Calculated properties

[HISS] Ge_db (back-bonded to three O) near the interface of a nitrided GeO2 film on a Ge(001) substrate, 5.1 Å into the amorphous GeO2 from interface 1, total charge 0, reaction: Ge• + H2O → Ge-OH + H (remark: one path at one site in one model; the released atom ends up bonded, not free; an end point may not be fully relaxed; not checked against measurements): relative energy of the initial state (zero: separated neutral dangling bond and H2O gas molecule) = -0.15 eV
[LAK on r²SCAN geometries] amorphous In-Ga oxide (In:Ga = 2:1), O atom (bonded to 3 In; 3.99 Å from the defect) at interstitial H (charge -1; as a hydroxyl; nearest metals Ga at 2.4 Å, In at 2.7 Å, In at 2.8 Å, Ga at 2.8 Å and In at 3.0 Å) (remark: such values missed their lab check; a learned potential made the glass; it may ionize in a larger cell; metals trap two of the electrons, and in HSE06 such forms are almost never as stable as charge +1): nuclear quadrupole coupling constant C_Q of ¹⁷O = -3.23 MHz
[HSE06 hybrid DFT] 3C-SiC in F-43m, Fe on Si's site, 3C polytype, charge 0, spin 2, about C3v symmetry, nucleus: C with 3 Si at 1.88 to 1.90 Å and 1 Fe at 1.99 Å, 1.99 Å from the atom with the most spin (remark: may be spin-contaminated): smallest-magnitude principal value of the ¹³C hyperfine tensor = -4.20 MHz, principal ¹³C hyperfine coupling constant of intermediate magnitude = -4.20 MHz, ¹³C hyperfine principal value Azz (largest in magnitude) = -19.7 MHz, core contribution to A_iso(¹³C) = 6.25 MHz
[r2SCAN meta-GGA] wurtzite AlN, N–Y defect pair (N_i–Y_Al), charge -1, Cs symmetry, local vibrational mode: the 2nd highest of 2, mainly a stretch of Al-N (remark: may lie within the host's longitudinal optical band): ω_harm = 923 cm⁻¹, harmonic frequency ω with nitrogen-15 substituted for the defect's nitrogen-14 atom = 913 cm⁻¹, vibrational frequency in the harmonic approximation with an N at 1.49 Å from the defect's N labeled as ¹⁵N rather than ¹⁴N = 913 cm⁻¹